Computed values

| Formula | Symmetry | Case | Method | Mean outward shift of the defect site's first shell of neighbours [Å] | Largest shift of a host atom [Å] |
|---|---|---|---|---|---|
| monoclinic CaLaCu4Ge4 | No. 12 | neutral vacant copper site (site 2 of 2), 30-atom cell | PBE | -0.087 | 0.103 |
| monoclinic Mo4SSe5Te2 | No. 6 | neutral antisite sulfur on the tellurium sublattice (site 1 of 2), 24-atom cell | PBE+D3(BJ) | -0.051 | 0.054 |
| AlSb | F-43m | neutral Al-on-Sb antisite, 32-atom cell | PBE | -0.105 | 0.105 |
| tetragonal HfGeO4 (hafnium germanate) | No. 88 | neutral antisite germanium on the hafnium sublattice, 24-atom cell | PBEsol | -0.040 | 0.195 |
| trigonal GeSi3C3Sn | No. 156 | neutral vacant germanium site, 32-atom cell | PBEsol | -0.418 | 0.469 |
| Be2YTaSi2 | P-3m1 | neutral Ta vacancy, 24-atom cell | PBEsol | -0.048 | 0.091 |
| B2 YAu | - | neutral antisite gold on the yttrium sublattice, 32-atom cell | PBEsol | 0.155 | 0.208 |
| trigonal NbWSe2S2 | No. 156 | neutral vacant niobium site, 24-atom cell | PBE+D3(BJ) | 0.020 | 0.136 |
| monoclinic Ta2Nb4C3 | No. 12 | neutral vacant niobium site (site 2 of 2), 27-atom cell | PBEsol | 0.063 | 0.067 |
| trigonal HfZrN2 | No. 164 | neutral vacant nitrogen site (next to 3 Hf and 3 Zr), 32-atom cell | LDA | 0.037 | 0.062 |
| tetragonal InGa2Al5N8 | No. 111 | neutral antisite gallium on the aluminum sublattice (site 2 of 2), 32-atom cell | PBE | 0.054 | 0.054 |
| orthorhombic BeZn2S2Te | No. 44 | neutral vacant zinc site (next to 4 S), 30-atom cell | PBE | -0.030 | 0.140 |
| InAlN2 | R-3m | neutral In-on-Al antisite, 28-atom cell | PBEsol | 0.127 | 0.128 |
| SrC2-II | C2/c | neutral C vacancy, 24-atom cell | r2SCAN | -0.601 | 0.605 |
| wurtzite AlAs | P63mc | neutral Al vacancy, 72-atom cell | PBEsol | -0.218 | 0.318 |
| monoclinic Ag3Cu5O4 | No. 8 | neutral vacant oxygen site (next to 4 Cu), 24-atom cell | PBEsol | -0.304 | 0.364 |
| trigonal CdHgSTe | No. 156 | neutral vacant cadmium site, under +0.8% of biaxial strain in the (0001) plane (on the ordered crystal's own axes), 36-atom cell | PBEsol | -0.377 | 0.423 |
| orthorhombic TiMo | No. 65 | neutral vacant titanium site, 32-atom cell | r2SCAN | -0.040 | 0.148 |
| hexagonal TiSiC2 | No. 186 | neutral vacant carbon site (next to 3 Si and 1 Ti), 32-atom cell | PBEsol | -0.051 | 0.306 |
| tetragonal La2NiZnSb4 | No. 115 | neutral vacant zinc site, 32-atom cell | PBE | -0.237 | 0.282 |
| zinc blende gallium antimonide | - | neutral vacant gallium site, 32-atom cell | PBE | -0.366 | 0.366 |
| trigonal Al2InGaO6 | No. 164 | neutral vacant oxygen site (next to 3 Al), 30-atom cell | PBE | -0.040 | 0.063 |
| 3C-SiC | F-43m | neutral C vacancy, 54-atom cell | PBE | 0.022 | 0.022 |
| rhombohedral ScAlN2 | No. 160 | neutral vacant aluminum site, 28-atom cell | r2SCAN | 0.399 | 0.468 |